formula  symmetry  case  method  result
strontium zinc tantalate (Sr3ZnTa2O9)  P-3m1  -  r²SCAN  calculated smallest valence-to-conduction band separation at the same k-point 4.19 eV; calculated Eg^SOC 3.73 eV
CaCrF5  C2/c  -  r2SCAN+U  calculated smallest valence-to-conduction band separation at the same k-point 3.37 eV
NaVO2(IO3)2·H2O  P2_1  -  r2SCAN+rVV10  calculated smallest valence-to-conduction band separation at the same k-point 3.38 eV; calculated Eg^SOC 3.25 eV
BaMo2O3(PO4)(P2O7)  Cc  -  r2SCAN+U  calculated smallest valence-to-conduction band separation at the same k-point 1.58 eV
ZrxTe1−xSe2 (x = 0.741)  P-3m1  randomly mixed alloy  HSE06  calculated smallest valence-to-conduction band separation at the same k-point 2.01 eV; calculated bowing parameter b of the energy gap 0.22 eV
C12H10MgO5S  C2/c  -  r2SCAN+rVV10  calculated smallest valence-to-conduction band separation at the same k-point 3.55 eV
ordered InAs0.5P0.5  I-42d  -  r2SCAN+rVV10  calculated smallest valence-to-conduction band separation at the same k-point 0.59 eV
Ba4Zr3O10  I4/mmm  -  r²SCAN  calculated smallest valence-to-conduction band separation at the same k-point 3.87 eV
SrRe2O8  P-3m1  -  r2SCAN+rVV10  calculated smallest valence-to-conduction band separation at the same k-point 4.42 eV; calculated Eg^SOC 4.40 eV
AgBSe2  P2_1  -  r2SCAN+rVV10  calculated smallest valence-to-conduction band separation at the same k-point 1.22 eV
GdO2  C2/m  -  r²SCAN  calculated smallest valence-to-conduction band separation at the same k-point 4.35 eV
brownmillerite C2A  -  -  r²SCAN  calculated smallest valence-to-conduction band separation at the same k-point 4.34 eV
2H delafossite silver aluminium oxide  -  -  r²SCAN  calculated smallest valence-to-conduction band separation at the same k-point 3.00 eV
LaB3O6  C2/c  -  r²SCAN  calculated smallest valence-to-conduction band separation at the same k-point 5.47 eV
sodalite-type C4A3  -  -  r²SCAN  calculated smallest valence-to-conduction band separation at the same k-point 4.53 eV
FeB2O4  P-1  -  r2SCAN+U  calculated smallest valence-to-conduction band separation at the same k-point 3.33 eV
ScSBr  Pmmn  -  r2SCAN+rVV10  calculated smallest valence-to-conduction band separation at the same k-point 2.37 eV